{"compound": "3C-SiC", "space_group": "F-43m", "system": "Si on C's site, 3C polytype, charge +1, spin 1/2, about Cs symmetry, nucleus: Si with 3 C at 1.85 Å and 1 Si at 2.24 Å, 2.24 Å from the atom with the most spin", "method": "PBEsol on HSE06 geometries", "remark": "the isotropic part lacks core polarization", "isotropic hyperfine interaction with the ²⁹Si nucleus [MHz]": -10.0, "axial spin-dipolar term b of the ²⁹Si A-tensor (A∥ = a_iso + 2b) [MHz]": -17.5}
{"compound": "diamond cubic Si", "system": "complex of Pt at a substitutional site and Sn at a substitutional site, charge -1, spin 1/2, about C1 symmetry, nucleus: Si with 1 Pt at 2.31 Å and 3 Si at 2.33 to 2.37 Å, 2.31 Å from the atom with the most spin", "method": "DD-PBE0 on HSE06 geometries", "remark": "sensitive to the k-mesh; rough, as it's sensitive to the k-mesh; the isotropic part lacks core polarization", "isotropic hyperfine interaction with the ²⁹Si nucleus [MHz]": -96.0, "axial spin-dipolar term b of the ²⁹Si A-tensor (A∥ = a_iso + 2b) [MHz]": -16.8}